DFT results

When Sc<sub>3</sub>In<sub>2</sub>YN<sub>6</sub> (P-3m1) is calculated with PBEsol, the directionally averaged hole effective mass (harmonic mean) is 0.417 m₀, the isotropic shear modulus μ (Hill approximation) is 116.2 GPa, the Young's modulus E in the Hill approximation is 290.4 GPa, the second-order elastic constant C<sub>11</sub> is 375.6 GPa and the second-order elastic constant C<sub>12</sub> is 111.0 GPa.